DFT results

We ran hybrid DFT (HSE06) on an O-vacancy defect with NH added, near the a-HfO2/a-In2O3 heterointerface (a-HfO2 side of interface 1, d = 0.0 Å) (remark: one site in one model; shallow levels aren't counted; the passivant doesn't stay bonded at the defect; the defect moves or rebonds away from this site; includes a wider rearrangement of the stack; a more oxidized form may be more stable; its depth differs with its charge) and found that its most stable defect charge state with the Fermi energy at the amorphous In2O3 valence-band edge is 6 e.